{"formula": "BaCu2P2", "sg": "Cmme", "case": "As substituting for P (4-fold site), 1 in 12", "xc": "HSE06 hybrid DFT", "density of states within about 0.4 eV of the Fermi level [states/eV per atom]": 0.287}
{"formula": "Cl3H2ILa2", "sg": "P3m1", "case": "neutral F interstitial (F_{i}), 32-atom cell", "xc": "PBEsol+D3(BJ)", "remark": "doubtful", "net spin moment of the cell [μB]": 0.000, "largest spin moment on one atom [μB]": 0.000}
{"formula": "MoReS3Se", "sg": "P2/m", "xc": "rev-vdW-DF2", "density of states within about 0.4 eV of the Fermi level [states/eV per atom]": 0.437}
{"formula": "MgPdPtTi", "sg": "F-43m", "case": "neutral Pt-on-Mg antisite (Pt_{Mg}), 32-atom cell, from the pure elements", "xc": "HSE06 hybrid DFT", "remark": "doubtful: it includes the strain energy of another functional's geometry", "defect formation energy [eV]": 0.19}
{"formula": "Sr4AlIn3", "sg": "Pm", "xc": "WC", "volume [Å³/atom]": 34.1}
{"formula": "Mg2RhAu", "sg": "P4/mmm", "case": "(110) surface, 9.1 Å film", "xc": "HSE06 hybrid DFT", "density of states within about 0.2 eV of the Fermi level [states/eV per atom]": 0.280}
{"formula": "MnAs2F12", "sg": "P-1", "case": "sheet, 2 layers", "xc": "rVV10", "largest spin moment on one atom [μB]": 4.340}
{"formula": "β-Si3N4", "sg": "P63/m", "case": "Nb substituting for Si, 16.7% Nb", "xc": "r2SCAN-L", "remark": "doubtful", "net spin moment of the cell [μB]": 0.250}
{"formula": "Al3O6V", "sg": "Cm", "xc": "HSE06 hybrid DFT", "computed band gap [eV]": 2.69}
{"formula": "MnO4SnZn", "sg": "Imma", "case": "In on the Sn site (In_{Sn}), 1 in 4", "xc": "r2SCAN meta-GGA", "density of states within about 0.4 eV of the Fermi level [states/eV per atom]": 0.179, "net spin moment of the cell [μB]": 0.015, "largest spin moment on one atom [μB]": 4.306}
{"formula": "BaInMgSr", "sg": "F-43m", "xc": "EV93", "density of states within about 0.2 eV of the Fermi level [states/eV per atom]": 0.840, "mean Fermi velocity [10⁵ m/s]": 3.903}
{"formula": "CaNbPd6", "sg": "P4/mmm", "case": "neutral Ca vacancy (V_{Ca}), 32-atom cell, from the pure elements", "xc": "HSE06 hybrid DFT", "remark": "doubtful: it includes the strain energy of another functional's geometry", "defect formation energy [eV]": 3.69}